{"formula": "the gas-phase oxidative addition W(CO)5 + HBr → WHBr(CO)5", "xc": "ωB97X-D3(BJ)", "remark": "the path may end in a higher isomer of the product", "Br–H distance in the product (broken bond) [Å]": 4.12, "Mayer bond order of the broken Br-H bond in the product": 0.03, "r(W–Br) for the bond formed in the product [Å]": 2.60, "product Mayer bond order for the newly created W–Br bond": 0.79, "r(W–H) for the bond formed in the product [Å]": 1.72, "product Mayer bond order for the newly created W–H bond": 0.68}
{"formula": "the gas-phase oxidative addition RhH(CO)3 + HBr → RhH2Br(CO)3", "xc": "ωB97X-D3(BJ)", "Br–H distance in the product (broken bond) [Å]": 3.03, "Mayer bond order of the broken Br-H bond in the product": 0.00, "r(Rh–Br) for the bond formed in the product [Å]": 2.54, "product Mayer bond order for the newly created Rh–Br bond": 0.82, "r(Rh–H) for the bond formed in the product [Å]": 1.56, "product Mayer bond order for the newly created Rh–H bond": 0.83}
{"formula": "pre-reactive complex for the oxidative addition reaction Pt(CH3)2 + HBr → PtH(CH3)2Br in the gas phase", "case": "singlet", "xc": "ωB97X-D3(BJ)", "Br-H bond length (bond that breaks during the reaction) [Å]": 1.43, "Mayer bond index of the Br-H bond that the reaction cleaves": 0.95, "Pt-Br bond distance (bond that forms during the reaction) [Å]": 2.58, "Mayer bond index of the Pt-Br bond that the reaction creates": 0.36, "Pt-H bond distance (bond that forms during the reaction) [Å]": 3.18, "Mayer bond index of the Pt-H bond that the reaction creates": 0.00}
{"formula": "oxidative addition reaction RhCl3 + HBr → RhHBrCl3 in the gas phase", "xc": "ωB97X-D3(BJ)", "R_Br–H (reacting bond in reactant 2) [Å]": 1.42, "second-reactant Mayer bond order for the Br–H bond that undergoes reaction": 0.99, "Hirshfeld charge of the bromine atom in the second reactant [e]": -0.10}